Formula & System & Method & Remark & Vacancy formation energy (relative to N2 at 0 K, uncorrected) [eV] \\
\hline
IrO2/AlN/IrO2 stack in short circuit ((0001)-oriented wurtzite film, O-terminated (101) electrodes) & 8 cation planes thick, rutile IrO2 strained to fit the film, single domain, polarized from bottom to top, with one N vacancy in the outermost layer at the bottom interface, one per 50 Å², neutral cell & LDA on r2SCAN+rVV10 geometries & not checked against measurements; an electrode reconstructed & 0.65 \\